Calculated properties

compound  case  theory  remark  shortest N-Ta bond length between adsorbate and surface [angstrom]
N₂H₄/c-TaN(100), clean surface, distorted  adsorbed as the whole molecule, 0.65 per square nanometre  rev-vdW-DF2  the thin slab distorts; the surface is metastable, as it has a lower form  2.35